Calculated properties

Formula & Symmetry & Method & Remark & Result \\
\hline
Ca$_3$Li$_2$Zn$_2$P$_4$ & P-3m1 & DFT (PBEsol) & - & hole conductivity effective mass (directional harmonic mean) 0.270 m_0; shear modulus (VRH average) 45.64 GPa; modulus of elasticity (Hill average) 109.9 GPa; single-crystal elastic constant C11 139.6 GPa; single-crystal elastic constant C12 31.15 GPa \\
YInSe$_3$ & Pnma & GAM & - & hole conductivity effective mass (directional harmonic mean) 0.418 m_0 \\
Al$_2$SSe$_2$ & I4$_1$md & r2SCAN+D3(BJ) & - & hole conductivity effective mass (directional harmonic mean) 0.532 m_0; energy relative to the Imm2 phase 46.74 meV/atom \\
Ca$_2$MgTe$_3$ & Cmcm & DFT (PBEsol) & - & hole conductivity effective mass (directional harmonic mean) 0.326 m_0; shear modulus (VRH average) 8.15 GPa; modulus of elasticity (Hill average) 22.59 GPa; highest zone-center phonon frequency of the computed cell 241.5 1/cm; ν$_H$ 0.386; aggregate compressional wave velocity V$_P$ 3.428 km/s \\
Au2AsPS8 & C2 & vdW-DF2 & doubtful & hole conductivity effective mass (directional harmonic mean) 1.945 m_0 \\
BaSr$_3$O$_8$ & Immm & DFT (r2SCAN) & - & hole conductivity effective mass (directional harmonic mean) 2.571 m_0; highest zone-center phonon frequency of the computed cell 936.5 1/cm \\
Be$_3$Mg$_5$S$_6$Se$_2$ & P3m1 & DFT (PBEsol) & - & hole conductivity effective mass (directional harmonic mean) 0.575 m_0; shear modulus (VRH average) 20.74 GPa; modulus of elasticity (Hill average) 56.12 GPa; single-crystal elastic constant C11 93.96 GPa; single-crystal elastic constant C12 45.74 GPa \\
BaMgPH & P6$_3$mc & TASK & - & hole conductivity effective mass (directional harmonic mean) 0.707 m_0 \\
Zn8Se3Te5 & P3m1 & DFT (PBEsol) & - & hole conductivity effective mass (directional harmonic mean) 0.216 m_0; shear modulus (VRH average) 24.69 GPa; modulus of elasticity (Hill average) 64.30 GPa; single-crystal elastic constant C11 88.83 GPa; single-crystal elastic constant C12 40.06 GPa \\
CdHgZn$_2$Te$_4$ & P-42m & SOGGA & - & hole conductivity effective mass (directional harmonic mean) 0.105 m_0 \\
In$_3$Ga$_2$Tl$_2$P$_7$ & R3m & DFT (r2SCAN) & - & hole conductivity effective mass (directional harmonic mean) 0.101 m_0 \\
Zn$_2$STe & P3m1 & DFT (PBEsol) & doubtful: the gap is so narrow that the bands may be inverted & hole conductivity effective mass (directional harmonic mean) 0.217 m_0 \\
MgTlO$_6$I & P312 & DFT (r2SCAN) & doubtful & hole conductivity effective mass (directional harmonic mean) 3.634 m_0 \\
PbTiTeO$_6$ & P312 & mBJ & - & hole conductivity effective mass (directional harmonic mean) 0.743 m_0 \\
PNSe & I212121 & TASK & - & hole conductivity effective mass (directional harmonic mean) 0.950 m_0 \\
Ca3PF3 & P21/m & r2SCAN+D3(BJ)-ATM & doubtful & hole conductivity effective mass (directional harmonic mean) 0.999 m_0 \\